First-principles data

1. Na2PdNiH6 (P-3m1): MACE-MPA-0 (machine-learned potential) heat of formation -0.24 eV per atom
2. FeSeO4 (Cmcm): r2SCAN (remark: not the ground state) mass density 4.753 g/cm3, average nearest-neighbour interatomic distance 1.801 Å, a-axis length 6.391 Å, b lattice parameter 7.249 Å, unit cell dimension c 5.996 Å, average Fe-site bond length (6 nearest neighbors) 1.969 Å